{"formula": "AlSiSe3", "sg": "R-3, no. 148", "xc": "r2SCAN meta-GGA", "electronic dielectric permittivity εel (r2SCAN meta-GGA)": 6.99}